Simulation summary

## low-density amorphous InGaZnO4 (5.24 g/cm³), H atom (neighbours In at 1.73 Å (which has 4 O); nearest O at 2.83 and 2.94 Å) at interstitial H (charge -1; as H on metal; nearest metals In at 1.7 Å, Ga at 3.1 Å, Ga at 3.5 Å, Zn at 3.7 Å and Ga at 3.7 Å)
r2SCAN results
remark: such values missed their lab check, which had only other elements; a learned potential made the glass; usually not the lowest form at this charge
quadrupole coupling C_Q of ²H: 0.058 MHz
field-gradient asymmetry η: 0.07